Computed values

NH2-functionalized (101) face of α-cristobalite SiO2 (4.9 groups/nm²), band of the symmetric N-H stretch of weakly hydrogen-bonded NH2 bonded to Si (the higher in wavenumber of 2 such; 4 modes per cell), 1.6 nm² cell | PBEsol (remark: such values missed their lab check in r2SCAN+rVV10; one of several forms of this termination) | harmonic band position averaged over modes with intensities as weights: 3286 cm-1